## methylated a-SiO2 slab modeling SiOCH, bearing 2.8 Si-CH3 groups and 1.4 OH groups per nm², hexamethyldisilazane adsorbed, 1.45 nm² cell
ωB97M-V//r²SCAN+rVV10 results
remark: not checked against measurements; one patch of a glass that a learned potential made; the slab may have a lower form
adsorption energy for molecular (undissociated) adsorption, negative if favourable: -1.00 eV